Relaxed structures from a DFT study of interstitial H near the interface of Al2O3 on Ge(001)

They can include metastable forms and reference structures, such as a clean host or a free molecule. Learned potentials proposed many of the starting structures, and made any amorphous part.

A periodic cell (Al52Ge96H5O90, charge -1), relaxed in r2SCAN:
243
Lattice="11.3521 0 0 0 11.3521 0 0.9681 0.4424 29.8057" pbc="T T T"
O 8.524 8.756 0.075
Ge 5.019 10.588 0.418
Ge 2.058 1.964 0.52
Ge 4.396 4.241 0.489
Ge 7.477 1.435 0.687
Ge 10.591 4.894 0.731
Ge 1.075 6.553 0.816
Ge 7.46 7.457 0.832
Ge 9.878 9.719 0.876
Ge 3.353 0.331 1.89
Ge 5.974 2.947 1.921
Ge 0.292 3.044 1.911
Ge 3.074 5.751 1.963
Ge 5.829 8.814 1.97
Ge 8.844 5.866 2.098
Ge 0.237 8.484 2.078
Ge 8.772 0.077 2.188
Ge 1.753 10.14 3.219
Ge 4.467 7.274 3.331
Ge 10.281 1.57 3.387
Ge 7.335 4.427 3.37
Ge 4.631 1.608 3.501
Ge 1.75 4.315 3.464
Ge 7.33 10.014 3.538
Ge 10.179 7.241 3.622
Ge 0.361 0.153 4.778
Ge 8.796 2.993 4.78
Ge 5.931 5.873 4.781
Ge 3.083 8.703 4.758
Ge 5.977 0.143 4.908
Ge 3.155 2.958 4.906
Ge 0.302 5.756 4.87
Ge 8.764 8.66 4.974
Ge 1.69 7.263 6.218
Ge 4.513 10.072 6.249
Ge 10.249 10.121 6.247
Ge 1.728 1.536 6.294
Ge 7.41 1.582 6.265
Ge 4.55 4.448 6.25
Ge 10.205 4.372 6.265
Ge 7.338 7.216 6.311
Ge 3.105 5.851 7.647
Ge 3.138 0.123 7.707
Ge 8.832 0.172 7.677
Ge 0.272 2.964 7.683
Ge 5.968 3.008 7.657
Ge 8.797 5.798 7.688
Ge 0.28 8.661 7.656
Ge 5.927 8.67 7.687
Ge 4.557 1.583 9.104
Ge 10.227 1.56 9.123
Ge 1.693 4.419 9.087
Ge 7.383 4.386 9.1
Ge 10.224 7.236 9.098
Ge 4.495 7.258 9.077
Ge 1.697 10.061 9.085
Ge 7.387 10.096 9.084
Ge 5.923 5.828 10.434
Ge 5.999 0.182 10.527
Ge 3.083 2.973 10.517
Ge 8.794 2.969 10.524
Ge 11.649 5.832 10.547
Ge 3.086 8.653 10.51
Ge 8.805 8.666 10.502
Ge 11.662 11.486 10.5
Ge 7.314 7.236 11.841
Ge 4.51 4.444 11.87
Ge 10.233 4.352 11.934
Ge 4.51 10.105 11.863
Ge 10.251 10.094 11.914
Ge 1.675 1.533 11.981
Ge 7.428 1.573 12.011
Ge 1.696 7.278 12
Ge 8.717 5.785 13.206
Ge 5.907 8.676 13.239
Ge 5.916 3.058 13.297
Ge 11.567 2.88 13.44
Ge 3.173 5.857 13.36
Ge 11.636 8.742 13.419
Ge 3.102 11.432 13.379
Ge 8.955 11.52 13.404
Ge 10.087 7.227 14.578
Ge 7.369 10.09 14.581
Ge 4.614 1.515 14.696
Ge 1.723 4.37 14.682
Ge 7.41 4.361 14.758
Ge 4.46 7.429 14.787
Ge 1.78 10.048 14.973
Ge 10.158 1.598 15.134
Ge 11.327 5.609 15.831
Ge 6.472 0.541 15.907
Ge 6.206 6.128 15.928
Ge 8.583 8.565 16.004
Ge 3.069 2.825 16.074
Ge 7.982 2.499 16.333
Ge 0.627 0.372 16.525
Ge 2.753 8.294 16.508
H 10.46 4.611 16.628
O 7.446 7.263 16.674
H 4.245 10.458 16.838
O 0.625 6.85 16.887
O 1.771 1.896 17.081
H 5.994 11.54 17.311
O 6.393 3.147 17.359
O 9.145 9.457 17.376
O 3.902 9.737 17.382
O 3.577 3.552 17.63
O 5.768 5.859 17.685
O 8.713 2.316 18.05
O 11.748 10.96 18.07
O 6.577 9.185 18.224
Al 5.247 4.233 18.354
Al 6.626 7.345 18.483
Al 1.832 3.12 18.56
Al 0.825 6.693 18.582
O 1.626 5.048 18.831
Al 4.933 9.312 18.754
Al 7.058 2.418 18.945
O 11.414 3.003 19.014
Al 8.375 9.36 18.985
O 5.793 1.27 19.2
O 1.298 8.258 19.156
Al 11.725 9.723 19.348
O 10.677 6.131 19.438
O 8.126 7.558 19.412
Al 9.863 2.192 19.533
O 5.007 7.733 19.495
O 6.61 3.949 19.721
O 4.364 4.782 19.799
O 10.086 9.125 19.836
O 4.534 10.431 20.033
Al 11.208 4.521 20.075
O 7.734 10.644 20.082
O 2.508 2.987 20.213
O 8.096 1.863 20.342
Al 2.701 4.911 20.307
Al 6.085 11.362 20.28
Al 9.757 7.406 20.352
O 10.271 0.672 20.562
O 9.769 3.69 20.707
O 1.384 10.669 20.686
Al 5.616 4.436 21.108
O 2.953 6.553 21.076
Al 3.116 10.481 21.119
Al 4.497 7.49 21.2
O 1.076 4.924 21.321
Al 8.588 11.652 21.364
Al 11.641 0.417 21.639
Al 8.382 3.103 21.597
O 5.66 6.152 21.643
O 11.184 7.372 21.747
O 8.775 6.979 21.85
Al 2.723 2.394 21.869
Al 1.403 6.584 21.936
O 3.452 0.657 22.048
O 3.512 8.97 22.003
O 6.297 11.564 22.048
O 4.563 3.319 22.058
O 6.261 8.539 22.109
O 0.971 1.879 22.321
O 7.249 4.209 22.337
Al 7.064 6.997 22.28
O 8.815 1.668 22.577
O 8.524 10.333 22.697
Al 4.912 0.605 23.092
Al 10.05 7.103 23.069
Al 6.779 9.878 23.124
O 11.286 10.878 23.155
O 2.575 3.243 23.501
O 1.748 6.681 23.599
Al 4.295 3.467 23.807
Al 3.864 9.052 23.756
O 5.113 10.372 23.874
Al 0.899 2.683 24.048
O 7.37 6.44 23.955
Al 9.777 10.248 23.991
Al 7.112 4.583 24.096
O 10.391 5.783 24.242
O 10.011 8.451 24.195
O 4.832 1.842 24.329
Al 8.868 1.831 24.286
O 10.299 2.887 24.436
O 4.451 7.597 24.404
O 5.306 4.77 24.529
O 7.378 2.759 24.582
O 2.595 10.006 24.638
Al 1.058 10.907 24.559
Al 12.142 5.915 24.731
O 7.145 9.119 24.849
O 9.032 11.569 25.009
O 1.323 1.227 25.059
O 0.877 4.229 25.189
Al 9.943 4.396 25.396
Al 4.912 6.335 25.445
Al 7.647 7.461 25.378
O 11.22 10.069 25.587
O 8.163 4.715 25.672
Al 10.725 8.249 25.949
Al 5.176 1.476 26.068
O 12.026 6.974 26.147
O 6.579 11.732 26.189
Al 7.309 3.245 26.337
Al 6.426 9.973 26.283
O 9.049 7.634 26.42
Al 3.251 10.136 26.364
O 3.728 0.572 26.459
O 6.349 6.875 26.48
O 2.771 3.088 26.665
O 3.777 5.872 26.724
Al 8.396 11.68 26.747
Al 2.129 1.433 26.767
O 5.661 2.986 26.833
O 8.509 2.149 26.935
Al 0.917 3.832 26.964
O 2.762 8.501 26.967
O 4.884 9.595 26.964
O 10.455 4.051 27.055
O 1.7 10.963 27.23
Al 2.152 6.827 27.275
O 7.92 9.961 27.336
Al 11.269 10.572 27.442
O 11.94 2.161 27.496
Al 3.473 4.342 27.618
O 9.987 11.742 27.588
O 10.719 8.905 27.66
Al 10.143 2.275 27.777
O 1.782 5.081 27.869
Al 8.988 8.665 27.956
Al 6.402 6.82 28.286
Al 3.888 8.61 28.438
O 6.245 5.186 28.882
O 8.007 7.455 28.903
H 5.544 10.551 28.869
O 2.619 1.356 28.985
O 2.556 7.321 28.977
Al 2.141 11.036 29
O 5.257 7.79 29.074
H 10.98 5.072 29.161
O 11.776 10.795 29.307
O 9.62 2.604 29.443
O 3.959 3.774 29.366
O 3.303 9.915 29.459
O 7.322 0.76 29.658

A periodic cell (Al52Ge96H5O90, charge -1), relaxed in r2SCAN:
243
Lattice="11.3521 0 0 0 11.3521 0 0.9681 0.4424 29.8057" pbc="T T T"
O 8.525 8.752 0.076
Ge 5.03 10.578 0.42
Ge 2.068 1.96 0.519
Ge 4.404 4.232 0.476
Ge 7.486 1.427 0.687
Ge 10.604 4.886 0.735
Ge 1.085 6.547 0.811
Ge 7.468 7.449 0.832
Ge 9.883 9.711 0.874
Ge 3.367 0.327 1.889
Ge 5.986 2.943 1.914
Ge 0.31 3.041 1.915
Ge 3.092 5.748 1.949
Ge 5.843 8.807 1.973
Ge 8.86 5.863 2.102
Ge 0.251 8.48 2.071
Ge 8.787 0.073 2.187
Ge 1.77 10.132 3.217
Ge 4.485 7.263 3.327
Ge 10.3 1.563 3.385
Ge 7.353 4.417 3.368
Ge 4.651 1.602 3.499
Ge 1.777 4.313 3.46
Ge 7.35 10.006 3.537
Ge 10.203 7.239 3.623
Ge 0.383 0.148 4.776
Ge 8.82 2.986 4.779
Ge 5.953 5.866 4.778
Ge 3.105 8.692 4.755
Ge 6.001 0.136 4.906
Ge 3.181 2.957 4.905
Ge 0.336 5.756 4.869
Ge 8.788 8.657 4.974
Ge 1.727 7.254 6.23
Ge 4.537 10.061 6.242
Ge 10.276 10.118 6.249
Ge 1.755 1.532 6.29
Ge 7.44 1.571 6.265
Ge 4.581 4.441 6.253
Ge 10.238 4.369 6.254
Ge 7.365 7.207 6.307
Ge 3.168 0.117 7.695
Ge 8.865 0.17 7.687
Ge 0.304 2.966 7.677
Ge 6.002 2.999 7.654
Ge 3.149 5.843 7.664
Ge 8.836 5.795 7.678
Ge 0.312 8.661 7.654
Ge 5.953 8.66 7.68
Ge 4.588 1.572 9.095
Ge 10.264 1.571 9.127
Ge 1.727 4.408 9.095
Ge 7.435 4.372 9.085
Ge 4.551 7.247 9.096
Ge 10.263 7.23 9.093
Ge 1.731 10.063 9.079
Ge 7.409 10.084 9.078
Ge 5.999 5.801 10.435
Ge 6.032 0.181 10.522
Ge 3.122 2.954 10.514
Ge 8.833 2.974 10.538
Ge 3.111 8.646 10.501
Ge 8.836 8.657 10.486
Ge 0.354 11.501 10.496
Ge 11.692 5.835 10.554
Ge 4.549 4.439 11.843
Ge 4.545 10.089 11.845
Ge 7.403 7.198 11.857
Ge 10.261 10.118 11.872
Ge 1.722 1.526 12.009
Ge 7.46 1.568 12.012
Ge 10.286 4.357 11.951
Ge 1.756 7.264 12.012
Ge 5.974 8.666 13.178
Ge 5.929 3.043 13.283
Ge 8.825 5.782 13.298
Ge 11.645 8.768 13.344
Ge 3.331 5.926 13.37
Ge 3.158 11.411 13.399
Ge 9.002 11.536 13.406
Ge 11.607 2.897 13.467
Ge 7.396 10.095 14.542
Ge 1.856 4.392 14.618
Ge 4.649 1.501 14.723
Ge 10.187 7.308 14.659
Ge 7.437 4.328 14.757
Ge 1.643 10.153 14.938
Ge 4.689 7.566 14.978
Ge 10.149 1.663 15.146
Ge 11.699 5.843 15.828
Ge 6.47 0.486 15.936
H 5.205 8.785 15.879
Ge 6.319 6.097 15.989
Ge 8.566 8.584 16.022
Ge 3.095 2.82 16.089
Ge 2.675 8.32 16.242
Ge 7.928 2.478 16.355
Ge 0.567 0.443 16.56
O 7.564 7.21 16.726
H 10.947 5.095 16.944
O 1.304 7.067 16.879
O 1.763 1.922 17.088
H 5.98 11.451 17.318
O 6.366 3.14 17.373
O 9.075 9.524 17.381
O 3.573 3.562 17.644
O 3.368 9.109 17.63
O 5.795 5.855 17.717
O 8.689 2.315 18.053
O 11.709 10.976 18.075
O 6.427 9.145 18.193
Al 5.239 4.234 18.378
Al 6.585 7.351 18.549
Al 1.824 3.142 18.563
Al 0.913 6.739 18.62
Al 4.724 9.155 18.683
O 1.646 5.078 18.822
Al 7.025 2.4 18.963
O 11.394 3.038 18.991
Al 8.331 9.371 18.985
O 5.752 1.269 19.216
O 1.21 8.273 19.295
O 10.687 6.175 19.353
O 8.107 7.591 19.42
Al 11.68 9.764 19.384
Al 9.843 2.205 19.526
O 5.039 7.664 19.582
O 6.596 3.941 19.735
O 4.349 4.774 19.818
O 10.036 9.164 19.84
O 4.437 10.381 19.934
Al 11.175 4.556 20.043
O 7.681 10.646 20.046
O 2.475 3.005 20.223
Al 5.997 11.279 20.205
O 8.081 1.869 20.339
Al 2.689 4.918 20.33
Al 9.754 7.434 20.338
O 10.238 0.684 20.554
O 9.743 3.716 20.686
O 1.338 10.696 20.696
Al 5.599 4.418 21.125
O 2.945 6.552 21.103
Al 3.075 10.465 21.083
O 1.034 4.962 21.291
Al 4.506 7.483 21.265
Al 8.521 11.655 21.341
Al 11.597 0.434 21.647
Al 8.37 3.106 21.592
O 5.633 6.111 21.708
O 11.139 7.376 21.731
O 8.751 6.961 21.831
Al 2.706 2.381 21.866
Al 1.374 6.617 21.92
O 3.426 0.644 22.019
O 3.488 8.98 22.006
O 6.242 11.508 21.989
O 4.55 3.287 22.058
O 6.22 8.5 22.122
O 0.944 1.889 22.321
O 7.242 4.199 22.349
Al 7.049 6.967 22.288
O 8.782 1.661 22.571
O 8.48 10.329 22.677
Al 4.887 0.592 23.058
Al 10.016 7.093 23.062
Al 6.74 9.864 23.107
O 11.248 10.883 23.155
O 2.56 3.241 23.494
O 1.692 6.711 23.588
Al 4.281 3.452 23.806
Al 3.835 9.057 23.756
O 5.091 10.371 23.872
Al 0.881 2.684 24.044
O 7.372 6.429 23.962
Al 9.736 10.241 23.971
Al 7.097 4.571 24.105
O 10.364 5.777 24.239
O 9.981 8.448 24.185
O 4.817 1.823 24.311
Al 8.846 1.824 24.28
O 10.276 2.882 24.432
O 4.421 7.591 24.391
O 5.29 4.761 24.527
O 7.358 2.748 24.591
O 2.569 10.007 24.637
Al 1.029 10.903 24.554
Al 12.115 5.916 24.723
O 7.127 9.114 24.84
O 1.303 1.224 25.05
O 9.011 11.562 25.002
O 0.861 4.23 25.179
Al 9.921 4.39 25.396
Al 4.897 6.333 25.436
Al 7.636 7.463 25.375
O 11.207 10.057 25.587
O 8.143 4.703 25.682
Al 10.711 8.248 25.943
Al 5.163 1.465 26.052
O 12.008 6.967 26.146
O 6.566 11.726 26.189
Al 7.291 3.234 26.346
Al 6.411 9.968 26.276
O 9.037 7.631 26.417
Al 3.233 10.134 26.359
O 3.713 0.568 26.45
O 6.334 6.877 26.472
O 2.758 3.084 26.649
O 3.766 5.867 26.716
Al 8.383 11.673 26.745
Al 2.114 1.429 26.751
O 5.637 2.976 26.826
O 8.492 2.14 26.946
Al 0.907 3.828 26.956
O 2.748 8.495 26.959
O 4.868 9.591 26.957
O 10.444 4.044 27.05
O 1.688 10.962 27.225
Al 2.14 6.82 27.268
O 7.907 9.954 27.331
Al 11.26 10.563 27.439
O 11.933 2.156 27.489
Al 3.468 4.332 27.605
O 9.979 11.735 27.579
O 10.709 8.897 27.66
Al 10.136 2.267 27.773
O 1.775 5.074 27.863
Al 8.978 8.661 27.953
Al 6.398 6.817 28.279
Al 3.881 8.606 28.426
O 6.25 5.178 28.867
O 8.003 7.451 28.904
H 5.55 10.535 28.874
O 2.612 1.356 28.989
O 2.552 7.315 28.969
Al 2.135 11.036 28.994
O 5.249 7.783 29.065
H 10.988 5.059 29.168
O 11.77 10.79 29.302
O 9.627 2.595 29.442
O 3.962 3.768 29.356
O 3.297 9.912 29.448
O 7.332 0.749 29.659

A periodic cell (Al52Ge96H5O90, charge -1), relaxed in r2SCAN:
243
Lattice="11.3521 0 0 0 11.3521 0 0.9681 0.4424 29.8057" pbc="T T T"
O 8.514 8.737 0.067
Ge 5.013 10.568 0.41
Ge 2.053 1.95 0.511
Ge 4.391 4.222 0.474
Ge 7.473 1.414 0.677
Ge 10.584 4.872 0.72
Ge 1.068 6.53 0.802
Ge 7.452 7.435 0.824
Ge 9.871 9.698 0.867
Ge 3.346 0.312 1.88
Ge 5.968 2.927 1.905
Ge 0.285 3.025 1.903
Ge 3.068 5.729 1.948
Ge 5.82 8.792 1.964
Ge 8.84 5.845 2.091
Ge 0.231 8.46 2.062
Ge 8.764 0.054 2.179
Ge 1.743 10.112 3.204
Ge 4.456 7.248 3.321
Ge 10.273 1.545 3.377
Ge 7.33 4.401 3.357
Ge 4.627 1.589 3.488
Ge 1.748 4.294 3.453
Ge 7.323 9.993 3.531
Ge 10.179 7.221 3.612
Ge 3.068 8.674 4.749
Ge 0.351 0.122 4.763
Ge 8.788 2.965 4.771
Ge 5.923 5.845 4.767
Ge 5.968 0.122 4.899
Ge 3.15 2.934 4.895
Ge 0.304 5.735 4.861
Ge 8.76 8.637 4.963
Ge 10.205 4.346 6.243
Ge 4.548 4.419 6.243
Ge 1.684 7.235 6.228
Ge 4.501 10.042 6.228
Ge 10.24 10.096 6.244
Ge 1.723 1.5 6.271
Ge 7.403 1.556 6.262
Ge 7.332 7.189 6.292
Ge 8.821 0.147 7.68
Ge 0.27 2.93 7.65
Ge 5.963 2.982 7.659
Ge 3.116 5.823 7.652
Ge 8.794 5.771 7.66
Ge 0.261 8.634 7.662
Ge 5.921 8.648 7.661
Ge 3.122 11.434 7.684
Ge 4.546 1.528 9.08
Ge 10.226 1.548 9.108
Ge 1.689 4.373 9.059
Ge 7.396 4.368 9.087
Ge 4.515 7.243 9.076
Ge 10.189 7.203 9.097
Ge 1.684 10.04 9.082
Ge 7.368 10.06 9.077
Ge 5.969 5.828 10.433
Ge 3.075 2.913 10.483
Ge 8.799 2.953 10.517
Ge 11.646 5.792 10.504
Ge 3.066 8.609 10.494
Ge 8.773 8.642 10.511
Ge 5.988 11.5 10.527
Ge 11.621 11.452 10.491
Ge 4.549 4.384 11.773
Ge 10.236 4.348 11.929
Ge 7.328 7.21 11.931
Ge 10.257 10.018 11.909
Ge 4.48 10.066 11.857
Ge 1.644 1.504 11.966
Ge 7.434 1.548 11.993
Ge 1.621 7.272 11.962
Ge 3.126 5.752 13.174
Ge 5.974 3.095 13.262
Ge 8.832 5.807 13.303
Ge 5.841 8.659 13.294
Ge 3.155 11.497 13.349
Ge 11.534 2.853 13.435
Ge 0.465 8.91 13.449
Ge 8.934 11.46 13.373
Ge 1.768 4.326 14.613
Ge 10.225 7.381 14.566
Ge 7.324 10.088 14.604
Ge 4.674 1.583 14.653
Ge 4.421 7.156 14.691
Ge 7.479 4.345 14.757
Ge 10.119 1.567 15.106
Ge 2.275 10.52 15.428
Ge 11.672 5.875 15.769
Ge 6.427 0.532 15.939
Ge 6.245 6.061 15.962
Ge 8.578 8.566 15.988
Ge 3.112 2.849 16.083
Ge 2.761 8.252 16.186
H 3.492 10.995 16.31
Ge 7.962 2.465 16.35
Ge 0.597 0.509 16.599
O 7.457 7.242 16.643
O 1.405 7.037 16.786
H 10.97 5.166 16.943
O 1.736 2.029 17.093
H 5.883 11.537 17.314
O 6.399 3.142 17.378
O 9.119 9.471 17.361
O 3.608 3.591 17.63
O 3.644 8.6 17.614
O 5.793 5.845 17.706
O 8.722 2.318 18.05
O 11.66 11.094 18.132
O 6.497 9.139 18.197
Al 5.262 4.229 18.384
Al 6.645 7.319 18.52
Al 1.838 3.197 18.561
Al 0.967 6.766 18.558
Al 4.82 9.085 18.731
O 1.703 5.115 18.797
Al 7.056 2.407 18.963
O 11.411 3.082 18.999
Al 8.343 9.363 18.959
O 5.772 1.286 19.23
O 1.211 8.346 19.151
O 10.748 6.203 19.335
O 8.177 7.559 19.364
Al 11.664 9.811 19.368
Al 9.876 2.216 19.527
O 6.626 3.948 19.739
O 5.194 7.64 19.665
O 4.383 4.779 19.831
O 10.044 9.185 19.847
O 4.447 10.366 19.894
O 7.702 10.645 20.034
Al 11.186 4.584 20.051
O 2.498 3.03 20.215
Al 6.017 11.279 20.195
O 8.114 1.872 20.334
Al 2.72 4.947 20.318
Al 9.79 7.445 20.316
O 10.267 0.692 20.562
O 9.763 3.733 20.698
O 1.358 10.688 20.696
Al 5.627 4.41 21.135
O 2.97 6.589 21.084
Al 3.097 10.463 21.072
O 1.067 4.979 21.279
Al 4.562 7.478 21.308
Al 8.55 11.648 21.331
Al 8.396 3.102 21.596
Al 11.625 0.434 21.651
O 11.172 7.388 21.719
O 5.645 6.083 21.769
O 8.778 6.965 21.81
Al 2.735 2.392 21.853
Al 1.404 6.625 21.92
O 3.449 0.643 22
O 3.525 8.992 22.007
O 6.25 11.488 21.98
O 4.579 3.268 22.058
O 6.241 8.48 22.145
O 0.974 1.89 22.318
Al 7.081 6.949 22.293
O 7.269 4.192 22.352
O 8.794 1.651 22.57
O 8.498 10.324 22.672
Al 10.039 7.094 23.048
Al 4.904 0.589 23.052
Al 6.759 9.858 23.109
O 11.267 10.884 23.157
O 2.582 3.246 23.489
O 1.719 6.703 23.587
Al 4.304 3.445 23.805
Al 3.854 9.063 23.761
O 5.112 10.372 23.879
Al 0.906 2.68 24.041
O 7.412 6.42 23.962
Al 9.753 10.238 23.968
Al 7.116 4.566 24.106
O 10.383 5.771 24.223
O 10 8.443 24.178
O 4.828 1.812 24.312
Al 8.86 1.817 24.279
O 10.291 2.876 24.425
O 4.433 7.588 24.383
O 5.308 4.755 24.529
O 7.37 2.74 24.588
O 2.584 10.006 24.638
Al 1.044 10.902 24.558
Al 12.13 5.91 24.715
O 7.142 9.107 24.84
O 9.023 11.554 25
O 1.32 1.223 25.052
O 0.873 4.224 25.175
Al 9.936 4.384 25.387
Al 4.904 6.328 25.431
Al 7.65 7.456 25.374
O 11.217 10.053 25.585
O 8.159 4.693 25.681
Al 10.721 8.242 25.939
Al 5.173 1.455 26.053
O 12.017 6.962 26.137
O 6.577 11.717 26.188
Al 7.302 3.224 26.341
Al 6.421 9.959 26.273
O 9.051 7.622 26.414
Al 3.243 10.129 26.363
O 3.723 0.561 26.457
O 6.342 6.869 26.465
O 2.763 3.079 26.651
O 3.771 5.863 26.71
Al 8.392 11.663 26.742
Al 2.125 1.423 26.764
O 5.649 2.966 26.823
O 8.502 2.13 26.94
Al 0.913 3.821 26.952
O 10.452 4.037 27.044
O 2.755 8.49 26.957
O 4.877 9.58 26.953
O 1.694 10.953 27.225
Al 2.144 6.815 27.263
O 7.916 9.943 27.329
Al 11.265 10.555 27.437
O 11.937 2.151 27.491
Al 3.469 4.33 27.604
O 9.985 11.726 27.579
O 10.717 8.889 27.657
Al 10.141 2.26 27.771
O 1.777 5.07 27.858
Al 8.985 8.649 27.952
Al 6.395 6.806 28.272
Al 3.881 8.595 28.428
O 6.235 5.169 28.862
O 8 7.436 28.893
H 5.541 10.528 28.86
O 2.613 1.343 28.976
O 2.549 7.306 28.965
Al 2.134 11.022 28.995
O 5.25 7.773 29.063
H 10.972 5.048 29.15
O 11.769 10.781 29.303
O 9.62 2.586 29.439
O 3.952 3.758 29.354
O 3.298 9.901 29.449
O 7.318 0.738 29.648
